First-principles data

| Crystal | Space group | Case | Functional | Result |
|---|---|---|---|---|
| nickel (Ni) | - | (111) surface, 9.9 Å film | LDA | DOS near EF (about ±0.2 eV) 1.757 states/eV per atom; degree of spin polarisation around EF -78.96 %; maximum local spin moment 0.601 μ_B |
| tantalum niobium carbide TaNbC₂ | P4/mmm, #123 | (110) surface, 6.7 Å film | PBEsol | DOS near EF (about ±0.2 eV) 0.394 states/eV per atom |
| MgZr3 | - | (111) film, about 10 Å thick | PBEsol | DOS near EF (about ±0.2 eV) 1.260 states/eV per atom |
| niobium(IV) selenide (NbSe₂) | P6₃/mmc, #194 | freestanding sheet, 3 layers | SCAN | DOS near EF (about ±0.2 eV) 0.859 states/eV per atom |
| calcium subnitride (Ca₂N) | R-3m, #166 | - | PBEsol | DOS near EF (about ±0.2 eV) 0.300 states/eV per atom; ⟨vF⟩ 4.589 10⁵ m/s |
| tantalum tin selenide TaSnSe₄ | P2/m, #10 | freestanding sheet, 1 layer | PBE+D3(BJ) | DOS near EF (about ±0.2 eV) 0.423 states/eV per atom |
| elemental ruthenium (Ru) | Fm-3m, #225 | (111) surface, 6.5 Å film | r2SCAN+rVV10 | DOS near EF (about ±0.2 eV) 0.903 states/eV per atom |
| ThNi intermetallic | - | film, in (100) orientation,, about 14 Å thick | LDA | DOS near EF (about ±0.2 eV) 0.962 states/eV per atom |